First-principles data

According to r2SCAN with spin–orbit coupling, Co21Ga2B6 (Fm-3m) has a spin magnetization μ₀M of 1.09 T. At the r2SCAN with spin–orbit coupling level, CrFe4 (#69) shows a spin magnetization μ₀M of 1.90 T.